{"formula": "LaAlTeSe", "sg": "Pm, no. 6", "case": "under uniaxial strain of -2.25% in the [010] direction", "xc": "r2SCAN", "strain energy E_s [meV/atom]": 3.235, "uniaxial tensile stress (negative in compression) [GPa]": -1.672}